Simulation summary

We ran LDA on the monoclinic Sr2Ag2In(010) surface (#15) (6.1 Å thick layer) (remark: doubtful) and found that its electronic density of states near the Fermi level (within about 0.2 eV) is 0.518 states/eV per atom.

When the tetragonal Au2Sn(001) surface (#139) (12.7 Å thick layer) is calculated with PBEsol, the electronic density of states near the Fermi level (within about 0.2 eV) is 0.353 states/eV per atom.

When the orthorhombic Zr3SiO(100) surface (#63) (5.2 Å thick layer) is calculated with r2SCAN, the electronic density of states near the Fermi level (within about 0.2 eV) is 0.560 states/eV per atom.

When the tetragonal AgSnBi(100) surface (#107) (6.7 Å thick layer) is calculated with OFR2 (remark: doubtful), the electronic density of states near the Fermi level (within about 0.2 eV) is 0.486 states/eV per atom.

When the (101) surface of AuAgIn4 (P4/mmm) (11.3 Å film) is calculated with HSE06, the electronic density of states near the Fermi level (within about 0.2 eV) is 0.419 states/eV per atom.

We ran vdW-DF-cx on a (001) film of BaY3Ru (about 13 Å thick (on the ordered crystal's own axes)) and found that its electronic density of states near the Fermi level (within about 0.2 eV) is 1.070 states/eV per atom.

We ran HSE06 on the orthorhombic Hf2B3(100) surface (#63) (6.9 Å thick layer) and found that its electronic density of states near the Fermi level (within about 0.2 eV) is 0.405 states/eV per atom.

When a (001) film of LaCoGe2 (about 8 Å thick) is calculated with LDA, the electronic density of states near the Fermi level (within about 0.2 eV) is 0.864 states/eV per atom.

When the orthorhombic VRh(100) surface (#65) (14.4 Å thick layer) is calculated with HSE06, the electronic density of states near the Fermi level (within about 0.2 eV) is 0.566 states/eV per atom.

When the rhombohedral HfTaVC2(11-20) surface (#160) (7.8 Å thick layer) is calculated with HSE06, the electronic density of states near the Fermi level (within about 0.2 eV) is 0.315 states/eV per atom.

We ran r2SCAN+rVV10 on the (10-10) surface of Nb2IrCo3 (P63/mmc) (12.3 Å film) and found that its electronic density of states near the Fermi level (within about 0.2 eV) is 1.175 states/eV per atom.

We ran HISS on the (100) surface of MoNi8 (I4/mmm) (14.9 Å film) (remark: doubtful: the cells may be in different spin or electronic states, so their differences needn't come from the stated change) and found that its electronic density of states near the Fermi level (within about 0.2 eV) is 0.528 states/eV per atom.

We ran r2SCAN on Zr2AuAg (I4/mmm) and found that its electronic density of states near the Fermi level (within about 0.2 eV) is 1.002 states/eV per atom and its Fermi velocity averaged over the Fermi surface is 5.110 10⁵ m/s.

When the tetragonal BaZrIr(100) surface (#129) (7.0 Å thick layer) is calculated with optB88-vdW, the electronic density of states near the Fermi level (within about 0.2 eV) is 1.502 states/eV per atom.

When the tetragonal SrMgAg5(100) surface (#119) (3.6 Å thick layer) is calculated with HISS, the electronic density of states near the Fermi level (within about 0.2 eV) is 0.305 states/eV per atom.

We ran HLE17 on the (0001) surface of Co2Si3 (P-3m1) (9.3 Å film) (remark: doubtful: a missing or small moment may come from starting with too little spin, or none) and found that its electronic density of states near the Fermi level (within about 0.2 eV) is 0.739 states/eV per atom.

When a (100) film of SrMgAg (about 9 Å thick (on the ordered crystal's own axes), with Hg for the outermost Ag) is calculated with r2SCAN (remark: doubtful), the electronic density of states near the Fermi level (within about 0.2 eV) is 0.762 states/eV per atom.

When the tetragonal RhPdGa(110) surface (#107) (12.3 Å thick layer) is calculated with MVS, the electronic density of states near the Fermi level (within about 0.2 eV) is 0.639 states/eV per atom.

We ran PBEsol on the orthorhombic MnCr2TeO8(100) surface (#65) (9.5 Å thick layer) (remark: not the ground state) and found that its electronic density of states near the Fermi level (within about 0.2 eV) is 0.421 states/eV per atom, its degree of spin polarisation around EF is 82.01 % and its largest local magnetic moment (spin contribution) is 2.528 μ_B.

When the tetragonal Nb5Ga3(101) surface (#140) (6.8 Å thick layer) is calculated with PBEsol, the electronic density of states near the Fermi level (within about 0.2 eV) is 0.909 states/eV per atom.

When PtPd3 (P-6m2) is calculated with HSE06, the electronic density of states near the Fermi level (within about 0.2 eV) is 1.358 states/eV per atom and the Fermi velocity averaged over the Fermi surface is 3.549 10⁵ m/s.

We ran v2-sregTM on hexagonal Pt3Pd (#194) and found that its electronic density of states near the Fermi level (within about 0.2 eV) is 1.815 states/eV per atom.

When the (11-20) surface of CeAl2Ge2 (P-3m1) (8.5 Å film) is calculated with r2SCAN, the electronic density of states near the Fermi level (within about 0.2 eV) is 0.651 states/eV per atom and the largest local magnetic moment (spin contribution) is 1.136 μ_B.

When a (101) film of Sr2Sb2Te (about 12 Å thick (on the ordered crystal's own axes), with Nb for the outermost Sb) is calculated with vdW-DF3-opt1, the electronic density of states near the Fermi level (within about 0.2 eV) is 1.221 states/eV per atom.